{"compound": "amorphous SiO2 with 4.1 OH groups per square nanometer", "system": "reaction O-H* + O-Si(OEt)3* → (O)2Si(OEt)2* + EtOH (later ligand exchange; following O-H* + Si(OEt)4 → O-Si(OEt)3* + EtOH; the grafted Si is bonded to one O of the surface), periodic surface cell, 1.45 nm²", "method": "r2SCAN+rVV10", "remark": "this method missed its lab check on barriers; one patch of a glass that a learned potential made", "activation barrier [eV]": 1.20, "reverse barrier (from the adsorbed products) [eV]": 0.64}
{"compound": "otherwise hydrogen-terminated Si(001) 2x1 surface", "system": "reaction SiH2Cl* + H* → SiH2* + HCl(g) (elimination from an adsorbed fragment; the group's Cl leaves with the other site's H, and its Si atom bonds to that site) at the two atoms of one dimer (Si-SiH2Cl and Si-H), periodic surface cell, 2.36 nm²", "method": "HSE06-D3(BJ)//r2SCAN+rVV10", "remark": "not checked against measurements", "activation barrier (from the start of the path) [eV]": 2.63, "reverse barrier (from the adsorbed products) [eV]": 0.71}
{"compound": "H-passivated Si0.5Ge0.5(001)-2×1, except at the reaction site, pseudomorphic to Si with −2.0% in-plane strain", "system": "reaction SiH2Cl2(g) → SiH2Cl* + Cl* (dissociative adsorption) at the two atoms of one dimer (bare Si and bare Si), periodic surface cell, 2.36 nm²", "method": "ωB97M-V//r2SCAN+rVV10", "remark": "r2SCAN+rVV10 missed its lab check on barriers; one random arrangement of the alloy", "activation barrier (from the adsorbed state) [eV]": 0.13, "transition-state energy (relative to the separated reactants) [eV]": -0.40, "reverse barrier [eV]": 2.09, "overall barrier (largest rise from any state to a later one) [eV]": 0.13}
{"compound": "amorphous Al2O3 surface bearing 7.2 OH groups per nm²", "system": "reaction SiMe2(nOct)(NMe2) → SiMe2(nOct)* + NMe2* (SiMe2(nOct)(NMe2) = (dimethylamino)dimethyl(octyl)silane), simulation cell cross-section 2.22 nm²", "method": "HSE06-D3(BJ)//r2SCAN+rVV10", "remark": "r2SCAN+rVV10 missed its lab check on barriers; a lower path may exist; crowded by its periodic images; one patch of a glass that a learned potential made; the slab has a lower form", "activation barrier (from the adsorbed state) [eV]": 2.18}